Simulation summary

Calculations on XeF2 adsorbed on bare Si0.5Ge0.5(100), with buckled dimers (p(2×2)) (coverage 0.82 per nm², reacted: split into Xe (unbound) and 2 × F (on Si), 2 Xe-F bonds opened) with r2SCAN+rVV10 (remark: one random arrangement of the alloy) yield a shortest F-Si bond length between adsorbate and surface of 1.61 Å. Calculations on XeF2 adsorbed on bare CoSi2(111), ending in a Si-Co-Si trilayer (coverage 0.91 per nm², reacted: split into Xe (unbound) and 2 × F (on Si), 2 Xe-F bonds opened) with rev-vdW-DF2 yield a shortest F-Si bond length between adsorbate and surface of 1.62 Å. With r2SCAN+rVV10, we obtain for the F adatom on the clean buckled-dimer Si(100)-p(2×2) surface (coverage of 0.85 × 10¹⁴ cm⁻²) a shortest F-Si bond length between adsorbate and surface of 1.61 Å. Calculations on atomic F adsorbed on Si-terminated tetragonal MoSi2(112) precovered with 14.5 F per nm² (surface cell area 1.24 nm²) with rev-vdW-DF2 (remark: the surface itself rearranges; the layer has a lower arrangement that the search missed; may include a further rebuilding of the surface) yield a minimum adsorbate–surface F–Si distance of 1.80 Å.